crystal	space group	system	functional	remark	calculated band gap at the surface [eV]
α-PbO2-type SnO2	Pbcn	(110) surface, ending in O over Sn	DFT (r2SCAN)	-	1.50
C2H10CdCl4N2	P21/c	(010) surface, ending in HCl over H	r²SCAN+rVV10	-	3.98
Ba₈AgBi₅	No. 82	(100) slab, top layer half a layer of AgBi, then 2 Ba	r²SCAN+rVV10	-	0.32
Y₂V₂O₇	No. 2	(010) slab, top layer O, then O and YV	r²SCAN+U	-	0.77
CaMg₂As₂	No. 164	(10-12) slab, top layer As, then Mg	DFT (r2SCAN)	-	1.67
delafossite-type CuTaN₂	-	(01-12) slab, top layer N, then CuTa	DFT (r2SCAN)	-	0.75
Se2O5	P21/c	(001) surface, ending in O over O and Se	r²SCAN+rVV10	-	3.52
CuInSnSe₄	No. 82	(100) slab, top layer Se, then half a layer of Se and CuInSn	r²SCAN+rVV10	-	0.40
RbCuUS₃	No. 63	(100) slab, top layer RbCuUS₃, then RbCuUS₃	DFT (r2SCAN)	-	0.00
SnV₄O₁₂	No. 5	(001) slab, top layer O, then half a layer of V and O	DFT (r2SCAN)	-	3.05
Sr₆CaZr(BO₃)₆	No. 148	(3-2-12) slab, top layer O, then O	DFT (r2SCAN)	-	4.37
La₃VO₅(OH)₃	No. 11	(001) slab, top layer 2 O, then OH₃	r²SCAN+U	-	1.73
C₂₀H₂₈N₈Na₂NiO₆	No. 2	(012) slab, top layer H (out of 3 H), then NH (out of CNH), C (out of C₂NH₂), CH, CNH₂ (out of C₂NH₂), OH, C (out of CNH), C₂O, 2 H (out of 3 H) and Na	r²SCAN+rVV10	-	1.89
Ag₂BeSnS₄	No. 121	(110) slab, top layer half a layer of Ag, then S	DFT (r2SCAN)	-	0.79
rhombohedral perovskite LaCrO₃	-	(10-14) slab, top layer O, then LaCrO	r²SCAN+U	-	2.26
clinopyroxene CoGeO₃	-	(001) slab, top layer O, then O, O and Ge	r²SCAN+U	-	2.15
Ag(NH₃)Br	No. 11	(010) slab, top layer H, then AgNHBr	r²SCAN+rVV10	-	2.67
Ag(AsF₆)F	No. 62	(001) slab, top layer 2 F, then F, As (out of AsF₂), F, 2 F (out of AsF₂) and F	DFT (r2SCAN)	The electron affinity lies outside the usual range, so it may be wrong	0.73
BiMnVO5	P-1	(113) surface, ending in Bi0.5O (out of BiMnVO5) over half a plane of BiMnVO5, Bi0.5MnVO4 (out of BiMnVO5) and BiMnVO5	r²SCAN+U	-	2.14
AgCd₂GaTe₄	No. 121	(001) slab, top layer half a layer of Cd, then 2 Te	r²SCAN+rVV10	-	0.96
MnGa₂Se₄	No. 111	(110) slab, top layer half a layer of MnSe₂, then Se	r²SCAN+rVV10	-	0.65
Ba₃Si₂B₆O₁₆	No. 2	(121) slab, top layer O, then O and SiB₂O₅	DFT (r2SCAN)	-	4.95
bavsiite (BaVSi₂O₇)	-	(103) slab, top layer O, then O, O and BaSiO	r²SCAN+U	-	1.84
K₃GdAs₂S₈	No. 15	(010) slab, top layer half a layer of K, then KS₂	r²SCAN+rVV10	-	1.99